Computed values

With r2SCAN+rVV10 on r2SCAN geometries, we obtain for decohesion at a (111) layer of beryllium atoms substituting for copper in copper (Fm$\bar{3}$m, no. 225) (4.52 Be atoms/nm² (1 per 4 primitive surface cells), charge-neutral supercell, cleaved between atomic layers 2.06 Å apart) (remark: not checked against measurements) a relaxed W$_{sep}$ (total for the two surfaces) of 3.77 J/m2.

Calculations on decohesion at a (111) layer of palladium atoms substituting for aluminum in aluminium (Fm$\bar{3}$m, no. 225) (3.63 Pd atoms/nm² (1 per 4 primitive surface cells), charge-neutral supercell, cleaved between atomic layers 2.30 Å apart) with r2SCAN (remark: not checked against measurements) yield a relaxed W$_{sep}$ (total for the two surfaces) of 1.837 J/m2.